First-principles data

formula & space group & system & measured & theory & result \\
\hline
RuLaGe & P4/nmm, tetragonal & - & - & PET-OMAD-S (machine-learned potential) & volume per atom 21.5 Å^3/atom \\
scandium sesquioxide & R-3, rhombohedral & keeping the In2O3 lattice & unstrained Sc2O3 (bixbyite, Ia-3): band gap = 6.3 eV & HSE & theoretical band gap 5.57 eV \\
Sn4SiGe3 & Pmm2 & +2.25% shear strain between [001] and [100] & - & r²SCAN & softest optical mode frequency at q = 0 (negative if unstable) 34.89 cm-1 \\
In4CuAg & P4/mmm, tetragonal & - & - & r²SCAN & DOS near E_F (about ±0.4 eV) 0.336 states/eV per atom \\